* NbMoSe4 in Pm, #6: HSE06+D3(BJ) calculated band gap 0.00 eV
* AgIr2Cu21 in P2/m, #10: HSE06 hybrid DFT calculated band gap 0.00 eV